Formula & Space group & Theory & Remark & ΔE$_{mix}$ vs. Pm$\bar{3}$m MgSc and Pm$\bar{3}$m MgAg [meV/atom] \\
\hline
Mg4ScAg3 & Im-3m & SCAN & doubtful: it includes the strain energy of another functional's geometry & 119.8 \\